r2SCAN+rVV10 run on Co(111) [Fm-3m]/BP(111)B [F-43m] stack (remark: this method failed a lab check: work of separation) finished: work of separation (WoS) = 2.61 J/m²
r²SCAN run on TbIr3B2 (P6/mmm) finished: V_zz at the Ir nucleus = 16.0 ×10²¹ V/m², iridium electric field gradient (EFG) asymmetry parameter = 0.46, size of the Ir NMR quadrupolar coupling C_Q = 316 MHz, Ir NQR frequency ν_NQR (highest line) = 163 MHz, V_zz at the B nucleus = -0.30 ×10²¹ V/m²
r²SCAN run on EuAu2 (Imma), 197Au Mössbauer spectrum finished: gold quadrupole splitting Δ = 2.18 mm/s, V_zz at the Au nucleus = 20.5 ×10²¹ V/m², gold electric field gradient (EFG) asymmetry parameter = 0.15
r2SCAN+rVV10 run on I41md NbP(001) on Cmce LaOS(111) (remark: this method failed a lab check: work of separation) finished: work of separation (WoS) = 1.79 J/m²
r²SCAN run on HfIrAl (Cmcm) finished: size of the Ir NMR quadrupolar coupling C_Q = 215 MHz, Ir NQR frequency ν_NQR (highest line) = 114 MHz
r²SCAN run on IrKTeO6 (Imma), 193Ir Mössbauer effect finished: iridium quadrupole splitting Δ = -4.74 mm/s, V_zz at the Ir nucleus = -30.5 ×10²¹ V/m², iridium electric field gradient (EFG) asymmetry parameter = 0.24
r²SCAN run on Cu3GeO10P2 (P2_1/m), at 300 K finished: κ_lat = 2.8 W m-1 K-1, lattice thermal conductivity without isotope scattering = 2.8 W m-1 K-1, lattice thermal conductivity including grain-boundary scattering (100 nm grains) = 2.3 W m-1 K-1, lattice thermal diffusivity α_L = 1.1 mm²/s, heat-capacity-weighted relative anharmonic linewidth (% of phonon frequency) = 2.2
r²SCAN run on Ir3Mo (Pmmn) finished: molybdenum electric field gradient (EFG) asymmetry parameter = 0.09
r²SCAN run on Ag2Pt2Ca7 (Imm2) finished: V_zz at the Pt nucleus = 9.69 ×10²¹ V/m², platinum electric field gradient (EFG) asymmetry parameter = 0.77
r2SCAN with HSE06 band edges run on inverse spinel SnZn2O4 (Imma), aluminum dopant on a tin site (Al_Sn), in the growth that favours it most (remark: further charges may be stable) finished: formation energy (charge 0, Fermi level at VBM) = 1.88 eV
r2SCAN+rVV10 run on OsTl2KBr8 (P2/m) finished: V_zz at the Os nucleus = -18.4 ×10²¹ V/m², osmium electric field gradient (EFG) asymmetry parameter = 0.08, size of the Os NMR quadrupolar coupling C_Q = 382 MHz, Os NQR frequency ν_NQR (highest line) = 191 MHz
r²SCAN run on SnTi9O20 (C2/m), neutral vacant tin site (Va_Sn), Sn-rich finished: unrelaxed defect formation energy = 12.77 eV, change in total magnetization = 2 μ_B
r2SCAN with HSE06 band edges run on hexagonal TiBaO3, aluminum dopant on a titanium site (Al_Ti), site 2a at 0 0 0, in the growth that favours it most (remark: The perfect crystal gains by a distortion that a defect or a carrier set off in another calculation, so it is probably unstable at 0 K, and these numbers are for the undistorted form) finished: formation energy with the Fermi level at midgap = 0.21 eV
HSE06 run on rhombohedral AlLaO3 (R-3c), pair made of a hafnium dopant on an aluminum site and a nitrogen dopant on an oxygen site (Hf_Al–N_O) finished: pair binding energy (isolated defects minus complex) for E_F = E_v + E_g/2 = 0.44 eV, pair binding energy (isolated defects minus complex) for n-type limit, E_F = E_c = 0.44 eV
r2SCAN+SOC run on Ni5Ir (Cmmm) finished: magnetocrystalline anisotropy field μ₀H_A = 17 T
r2SCAN+rVV10 run on ZnSe(111)A [F-43m]/AgScSe2(0001) [P-3m1] stack finished: work of separation (WoS) = 1.01 J/m²
r²SCAN run on Pt2Pd7 (P-31m) finished: stiffness constant D in the magnon dispersion E = Dq² = 557 meV Å², A_ex = 6.0 pJ/m
HSE06+SOC run on Mo2WS6 (P3m1), holes in the valence band finished: maximum power factor divided by relaxation time at 300 K with a Seebeck coefficient magnitude of at least 100 μV/K = 2.9 ×10¹⁰ W/(m K² s), maximum power factor divided by relaxation time at 600 K with a Seebeck coefficient magnitude of at least 100 μV/K = 11 ×10¹⁰ W/(m K² s)
r2SCAN+SOC run on HfCu2Se3 (C2/m) (remark: The undoped crystal's own electrons and holes change the coefficient by 10 μV/K or more up to 10¹⁸ per cm³ at 600 K and up to 10¹⁹ at 900 K, and the second set's often at heavier doping and lower temperature too. Those values, of which some even have their sign reversed, hang on the gap, and on giving electrons and holes the same relaxation time. r2SCAN usually makes a gap too narrow) finished: carrier concentration n = p in the undoped material at 300 K = 3.6e+13 cm^-3
r2SCAN with HSE06 band edges run on WSc6O12 (R-3), manganese dopant on a scandium site (Mn_Sc), in the growth that favours it most (remark: further charges may be stable) finished: formation energy (charge 0, Fermi level at VBM) = 0.35 eV
r²SCAN run on IrCa2O4 (Pbca), 193Ir Mössbauer effect finished: iridium quadrupole splitting Δ = -3.08 mm/s, V_zz at the Ir nucleus = -18.8 ×10²¹ V/m², iridium electric field gradient (EFG) asymmetry parameter = 0.62
r2SCAN+SOC run on Al4Cu3Fe (P4/mmm) finished: magnetocrystalline anisotropy K = 0.043 MJ/m³, anisotropy energy E_ani = 0.027 meV per magnetic atom
r2SCAN+SOC run on orthorhombic Sr2Si, conduction electrons (remark: The undoped crystal's own electrons and holes change the coefficient by 10 μV/K or more up to 10¹⁹ per cm³ at 900 K, and the second set's often at heavier doping and lower temperature too. Those values hang on the gap, and on giving electrons and holes the same relaxation time. r2SCAN usually makes a gap too narrow) finished: thermopower at 300 K for a doping level of 1e+21 cm⁻³ = -36 uV/K
r²SCAN run on Nb3IrPt2 (P4/mmm), 193Ir Mössbauer spectrum finished: iridium quadrupole splitting Δ = 0.27 mm/s, V_zz at the Ir nucleus = 1.78 ×10²¹ V/m², iridium electric field gradient (EFG) asymmetry parameter = 0.00